Computed values

Q: What does r²SCAN give for an O atom (bonded to 2 Ga and 2 Zn; 2.85 Å from the defect) at an O vacancy holding one H (charge -1; as H on metal; the missing O was bonded to 2 Ga and 1 Zn; nearest metals Ga at 1.8 Å, Zn at 2.0 Å, Ga at 2.8 Å, Zn at 3.1 Å and Zn at 3.6 Å) in InGaZnO4 (amorphous, low density, 5.24 g/cm³) (remark: not checked against measurements; a learned potential made the glass; it may ionize in a larger cell; metals trap two of the electrons, and in HSE06 such forms are almost never as stable as charge +1; without the cell's charged background, about 0.2 eV higher per unit of positive charge; with the core hole its sign may differ)?
A: The ΔEB(O 1s, initial state) with respect to the pristine-film O average is 0.70 eV and the initial-state ΔBE(O 1s) vs. the same atom without the defect is -0.04 eV.